{"formula": "reconstructed hydroxylated tetragonal SrTiO3(001) with SrO termination, μ2-OH bridging two Sr plus lattice OH, after substitution of 5.0 OH/nm² by Cl", "case": "simulation cell with a 1.21 nm² cross-section parallel to the surface", "xc": "r²SCAN+rVV10", "remark": "a rebuilt layer, which a real surface needn't reach; from a provisional projection", "mean pre-modification ICOHP of the unbroken back bonds to O for a lifted surface Sr atom that binds 4 added Cl [eV]": -0.95, "average ICOHP of the intact Sr–O back bonds after modification for a lifted surface Sr atom bonded to 4 added Cl [eV]": -1.13}